{"compound": "wurtzite GaN", "system": "interstitial Pt (Pt_i), charge +1, spin 1/2, about C1 symmetry, nucleus: Ga with 4 N at 1.92 to 1.98 Å and 1 Pt at 2.65 Å, 2.65 Å from the atom with the most spin", "method": "PBEsol on HSE06 geometries", "spin density integrated over the atom's Voronoi cell [electrons]": 0.001}
{"compound": "wurtzite ZnO", "system": "Ag–vacancy defect pair (Ag_Zn–V_Zn), charge 0, spin 1/2, about Cs symmetry, nucleus: Zn with 4 O at 1.96 to 1.98 Å, 4.39 Å from the atom with the most spin, mean of 2 alike", "method": "r²SCAN on HSE06 geometries", "spin density integrated over the atom's Voronoi cell [electrons]": 0.002}
{"compound": "ordered Hf0.5Zr0.5O2", "space_group": "Pc", "system": "Al–Al defect pair (Al_Hf–Al_Zr), polar orthorhombic phase, Hf and Zr in alternate (001) planes, charge -1, spin 1/2, about C1 symmetry, nucleus: O with 2 Zr at 2.00 to 2.10 Å and 1 Hf at 2.03 Å, 2.83 Å from the atom with the most spin", "method": "r²SCAN on HSE06 geometries", "remark": "this charge is never the stable one", "spin density integrated over the atom's Voronoi cell [electrons]": 0.018}
{"compound": "C", "space_group": "Fd-3m", "system": "Ge–Mg defect pair (Ge_C–Mg_C), charge -1, spin 1/2, about Cs symmetry, nucleus: C with 2 C at 1.44 Å, 1 Mg at 1.81 Å and 1 Ge at 2.01 Å, with the most spin", "method": "r²SCAN on HSE06 geometries", "spin density integrated over the atom's Voronoi cell [electrons]": 0.404}
{"compound": "monoclinic HfO2", "space_group": "P21/c", "system": "Sr–H defect pair (Sr_Hf–H_i), charge 0, spin 1/2, about C1 symmetry, nucleus: Hf with 7 O at 1.97 to 2.32 Å, 2.1 Å from the atom with the most spin", "method": "DD-PBE0 on HSE06 geometries", "remark": "this charge is never the stable one", "spin density integrated over the atom's Voronoi cell [electrons]": -0.012}
{"compound": "diamond cubic Si", "space_group": "Fd-3m", "system": "Bi–vacancy pair (Bi_Si–V_Si), charge 0, spin 1/2, about Cs symmetry, nucleus: Si with 3 Si at 2.34 to 2.36 Å, with the most spin, mean of 2 alike", "method": "HSE06", "remark": "the ground state is unsure; may be spin-contaminated", "spin density integrated over the atom's Voronoi cell [electrons]": 0.465, "spin-up minus spin-down s occupation in the atom's PAW sphere [electrons]": 0.034, "l = 1 component of the spin population in the atom's PAW sphere [electrons]": 0.156, "d-projected spin magnetization within the atom's PAW sphere [electrons]": -0.001}
{"compound": "HfSiO4", "space_group": "I41/amd", "system": "Cu on Hf's site, charge +1, spin 2, about C1 symmetry, nucleus: O with 1 Si at 1.63 Å, 1 Cu at 1.97 Å and 1 Hf at 2.28 Å, 1.97 Å from the atom with the most spin", "method": "r²SCAN on HSE06 geometries", "remark": "a lower, rearranged state exists", "spin density integrated over the atom's Voronoi cell [electrons]": 0.143}
{"compound": "cubic GaP", "system": "N–Si defect pair (N_P–Si_Ga), charge 0, spin 1/2, about Cs symmetry, nucleus: Ga with 4 P at 2.35 to 2.42 Å, 4.08 Å from the atom with the most spin", "method": "PBEsol on HSE06 geometries", "remark": "probably depends on the cell's size", "spin density integrated over the atom's Voronoi cell [electrons]": 0.012}
{"compound": "cubic Y2O3", "system": "Cl substitutional on O (Cl_O), charge 0, spin 1/2, about C1 symmetry, nucleus: Y with 6 O at 2.24 to 2.38 Å, 3.65 Å from the atom with the most spin", "method": "DD-PBE0 on HSE06 geometries", "spin density integrated over the atom's Voronoi cell [electrons]": 0.112}
{"compound": "diamond-cubic Ge", "space_group": "Fd-3m", "system": "P–vacancy pair (P_Ge–V_Ge), at the measured lattice, charge 0, spin 1/2, about Cs symmetry, nucleus: Ge with 4 Ge at 2.44 to 2.48 Å, 2.48 Å from the atom with the most spin, mean of 2 alike", "method": "r²SCAN on HSE06 geometries", "remark": "probably depends on the cell's size; sensitive to the k-mesh", "spin density integrated over the atom's Voronoi cell [electrons]": 0.041}
{"compound": "zinc blende Si0.5Ge0.5", "space_group": "F-43m", "system": "Ni substitutional on Si (Ni_Si), an ordered alloy, charge +1, spin 1/2, about C3v symmetry, nucleus: Ge with 1 Ni at 2.34 Å and 3 Si at 2.39 to 2.43 Å, 2.34 Å from the atom with the most spin, mean of 3 alike", "method": "r²SCAN on HSE06 geometries", "remark": "sensitive to the k-mesh", "spin density integrated over the atom's Voronoi cell [electrons]": 0.025}
{"compound": "monoclinic ZrO2", "system": "Ni substitutional on Zr (Ni_Zr), charge +1, spin 1/2, about C1 symmetry, nucleus: Zr with 7 O at 2.03 to 2.47 Å, 2.47 Å from the atom with the most spin", "method": "HSE06", "remark": "a lower, rearranged state exists", "spin density integrated over the atom's Voronoi cell [electrons]": -0.008, "spin-up minus spin-down s occupation in the atom's PAW sphere [electrons]": -0.001, "l = 1 component of the spin population in the atom's PAW sphere [electrons]": -0.001, "d-projected spin magnetization within the atom's PAW sphere [electrons]": -0.005}
{"compound": "alpha-quartz SiO2", "system": "Hf–Sn defect pair (Hf_Si–Sn_Si), charge -1, spin 1/2, about C1 symmetry, nucleus: Si with 4 O at 1.59 to 1.64 Å, 3.03 Å from the atom with the most spin", "method": "HSE06", "remark": "a lower, rearranged state exists", "spin density integrated over the atom's Voronoi cell [electrons]": 0.002, "spin-up minus spin-down s occupation in the atom's PAW sphere [electrons]": -0.001, "l = 1 component of the spin population in the atom's PAW sphere [electrons]": -0.002}
{"compound": "4H-SiC", "space_group": "P63mc", "system": "F on C's site next to Ga on Si's site, 4H polytype, charge +1, spin 1/2, on the hexagonal site of Si and the quasi-cubic site of C, about C1 symmetry, nucleus: Si with 3 C at 1.85 to 1.86 Å, with the most spin", "method": "r²SCAN on HSE06 geometries", "remark": "this charge is never the stable one", "spin density integrated over the atom's Voronoi cell [electrons]": 0.407}
{"compound": "beta-Si3N4", "space_group": "P63/m", "system": "P–Ti defect pair (P_Si–Ti_Si), charge -2, spin 1/2, about C1 symmetry, nucleus: Si with 4 N at 1.69 to 1.76 Å, 3.02 Å from the atom with the most spin", "method": "r²SCAN on HSE06 geometries", "spin density integrated over the atom's Voronoi cell [electrons]": 0.025}
{"compound": "rutile SnO2", "space_group": "P42/mnm", "system": "Co substitutional on Sn (Co_Sn), charge 0, spin 1/2, about D2h symmetry, nucleus: Co with 6 O at 1.91 to 1.93 Å, part of the defect and with the most spin", "method": "r²SCAN on HSE06 geometries", "spin density integrated over the atom's Voronoi cell [electrons]": 0.900}
{"compound": "hexagonal La2O3", "space_group": "P-3m1", "system": "Y–vacancy defect pair (Y_La–V_O), charge +1, spin 1/2, on the O site with 6 La at a mean 2.73 Å, about Cs symmetry, nucleus: La with 7 O at 2.35 to 2.78 Å, 6.14 Å from the atom with the most spin, mean of 2 alike", "method": "PBEsol on HSE06 geometries", "spin density integrated over the atom's Voronoi cell [electrons]": 0.002}
{"compound": "zinc-blende GaAs", "space_group": "F-43m", "system": "Be on Ga's site next to a vacancy of As, charge +1, spin 1/2, about Cs symmetry, nucleus: Ga with 3 As at 2.40 to 2.41 Å, 4.22 Å from the atom with the most spin, mean of 2 alike", "method": "r²SCAN on HSE06 geometries", "remark": "this charge is never the stable one", "spin density integrated over the atom's Voronoi cell [electrons]": 0.094}